At the r2SCAN level, CrP₂ (space group Pnnm, No. 58) (NM calculation) shows a density of 4.53 g/cm³, a cohesive energy of 3.55 eV/atom and a states at Fermi level of 0.854 per eV per atom.

As measured, Cd2CaAs2 (P-3m1) has a density of 5.74 g/cm³ (CaAl2Si2 type, X-ray density, X-ray diffraction). According to r2SCAN+rVV10, Cd₂CaAs₂ (space group P3̄m1, No. 164) has a density of 5.78 g/cm³, an energy above competing phases of -87 meV/atom and a cohesive energy of 2.94 eV/atom.

According to r2SCAN, Y2MgTe2Br4 (space group C2/m) has a density of 4.20 g/cm³, an energy above competing phases of 41 meV/atom and a cohesive energy of 4.00 eV/atom.

At the r2SCAN+rVV10 level, MgAgCsTe₂ (space group I4̄m2, No. 119) shows a density of 5.26 g/cm³ and a cohesive energy of 3.10 eV/atom.

According to r2SCAN+rVV10, ScAg2Zn3 (space group P4/mmm) has a density of 7.81 g/cm³, an energy above competing phases of 85 meV/atom, a cohesive energy of 2.75 eV/atom and a states at Fermi level of 0.46 per eV per atom.

According to r2SCAN, In₄PtPd₃ (space group Im3̄m, No. 229) has a density of 11.55 g/cm³, an energy above competing phases of 48 meV/atom, a cohesive energy of 3.99 eV/atom and a states at Fermi level of 0.31 per eV per atom.

According to rev-vdW-DF2, NF₆H (space group I4̄m2, No. 119) has a density of 2.03 g/cm³ and an energy above competing phases of 41 meV/atom.

At the r2SCAN level, MgWP2 (space group P63/mmc) shows a density of 6.92 g/cm³, an energy above competing phases of 84 meV/atom and a cohesive energy of 4.62 eV/atom.